{"formula": "SiC", "sg": "F-43m", "case": "Si-site N in the core of the 90° Si-core Shockley partial, Burgers vector 1/6⟨112⟩, line along ⟨110⟩, glide plane (111), core structure: glide set, with the double-period reconstruction, one defect per 12.3 Å of line", "xc": "dielectric-dependent r2SCAN hybrid on r2SCAN geometries", "remark": "the same calculation in r2SCAN missed its lab check in Si; the core shifts or is rebuilt, so it depends on the defects' spacing", "binding energy to the dislocation (positive if they attract, charge +1) [eV]": 2.99}
{"formula": "Rh(hfac)* → Rh* + hfac* over Rh(100), hfac being hexafluoroacetylacetonate", "case": "hfac: hexafluoroacetylacetonate", "xc": "rev-vdW-DF2", "remark": "this method missed its lab check; a bond is so stretched that an adsorbate may be little more than its pieces", "activation barrier from the adsorbed reactant [eV]": 0.33}
{"formula": "(2×2) reconstruction of clean GaAs(111)B", "case": "reaction Si2H6(g) → SiH3* + SiH3* (dissociative adsorption) at two atoms of one trimer (bare As and bare As), 1.66 nm² cell", "xc": "HSE06-D3(BJ)//r2SCAN+rVV10", "remark": "r2SCAN+rVV10 missed its lab check on barriers", "activation barrier (from the adsorbed state) [eV]": 2.00, "transition-state energy (relative to the separated reactants) [eV]": 1.38, "reverse barrier [eV]": 2.12, "overall barrier (largest rise from any state to a later one) [eV]": 2.00}
{"formula": "polar orthorhombic (Pca21) Hf0.5Zr0.5O2 with Ti on 12.5% of the cation sites", "case": "(111) film at +2% biaxial strain, one quasi-random Hf14Zr14Ti4O64 cell", "xc": "r2SCAN+rVV10", "remark": "not checked against measurements", "lattice constant a [Å]": 5.312, "lattice constant b [Å]": 5.027, "lattice constant c [Å]": 5.068}
{"formula": "TiN", "sg": "Fm-3m", "case": "ordered alloy with Fe substituting for 1 of 8 Ti atoms, neutral Ti7FeN8 cell of symmetry Fm-3m, in tension along [100], other stresses relaxed", "xc": "RPBE", "true tensile stress (at 1% tensile strain) [GPa]": 4.03, "true tensile stress (at 2.5% tensile strain) [GPa]": 9.29, "true tensile stress (at 5% tensile strain) [GPa]": 16.2, "true tensile stress (at 7.5% tensile strain) [GPa]": 21.2, "true tensile stress (at 10% tensile strain) [GPa]": 24.4, "true tensile stress (at 12.5% tensile strain) [GPa]": 26.0}
{"formula": "the gas-phase protolysis Ir(acac)(cod) + H2O2 → Ir(OOH)(cod) + Hacac", "case": "Hacac: acetylacetone (enol), acac: acetylacetonate, cod: 1,5-cyclooctadiene", "xc": "transition-state theory with Eckart tunneling on PW6B95-D3(BJ)//ωB97X-D3(BJ)", "remark": "the same calculation in ωB97M-V missed its lab check on rates; in ωB97M-V at 300 °C it's limited by the products' separation, so only an upper bound; a species has a lower, rearranged form; a species is a high-lying singlet, not what would really form", "log10 of the rate constant in cm³ molecule⁻¹ s⁻¹ (100 °C, high-pressure limit)": -23.1, "log10 of the rate constant in cm³ molecule⁻¹ s⁻¹ (200 °C, high-pressure limit)": -20.0, "log10 of the rate constant in cm³ molecule⁻¹ s⁻¹ (300 °C, high-pressure limit)": -18.7, "log10 of the rate constant in cm³ molecule⁻¹ s⁻¹ (400 °C, high-pressure limit)": -18.0}
{"formula": "amorphous In-Ga-Zn-O (In:Ga:Zn = 1:4:1)", "case": "O atom (neighbours Zn at 1.93 Å (which has 5 O), Zn at 1.95 Å (4 O), Ga at 2.05 Å (5 O), In at 2.47 Å (4 O); 3.47 Å from the defect) at an O vacancy (charge 0; the missing O was bonded to 1 In, 1 Ga and 1 Zn; nearest metals Ga at 1.5 Å, In at 1.8 Å, Zn at 2.5 Å, Ga at 3.3 Å and Ga at 3.5 Å)", "xc": "r2SCAN with a full core hole", "remark": "such values missed their lab check; a learned potential made the glass", "shift of the onset of the O K-edge absorption (relative to the same atom without the defect) [eV]": -0.41, "shift of the centroid of the O K-edge absorption (relative to the same atom without the defect) [eV]": 0.06}
{"formula": "OsAl", "sg": "Pm-3m", "case": "Ir dopant on an Al site", "xc": "RPBE on r2SCAN geometries", "remark": "not checked against measurements", "solution energy (against bulk Ir and bulk Al) [eV]": 1.97}